DFT results

When GaInCu₂S₄ (No. 82) ([001], [110] shear strain component = +5.4%) is calculated with PBEsol, the calculated band gap E_g is 0.32 eV.
We ran HSE06 on AgPdCa (No. 74) and found that its calculated band gap E_g is 0.00 eV.
When ZrTl₂F₆ (No. 164) (5 GPa) is calculated with HSE06, the calculated band gap E_g is 5.80 eV.
When Mo₃TiSe₂Te₆ (No. 156) (uniaxial strain ε = -2% along [11̄00]) is calculated with mBEEF, the calculated band gap E_g is 0.00 eV.